According to DFT (r2SCAN), the (010) surface of Sc4GaN5 in Immm (6.7 Å film) has an ionization energy of 3.93 eV. According to r2SCAN+D4, Cl substituting for S in In4Se3S in P63mc (1 in 6) has a substitution energy of 0.88 eV. At the MS-PBEl level, aluminum-site gallium (next to 6 Al and 6 Zn) in Al3Zn2 in P-3m1, no. 164 (1 in every 21 substituted) shows a density of states within about 0.4 eV of the Fermi level of 0.341 states/eV per atom. At the mBEEF level, the (110) surface of WMo2Co2 in I4mm (8.8 Å film) (remark: doubtful: it includes the strain energy of another functional's geometry) shows a surface energy of 2.91 J/m2.